First-principles data

CoMoSi (No. 129)
functional: DFT-PBEsol
atomic volume: 12 Å3/atom

Pt₃WS₈ (No. 12)
functional: r2SCAN+rVV10
atomic volume: 19 Å3/atom

Pt5Al3 (Pbam)
functional: PET-OMAD-S (machine-learned potential)
atomic volume: 14 Å3/atom

Pt₆Zr₂B (No. 225)
functional: GAM
atomic volume: 16 Å3/atom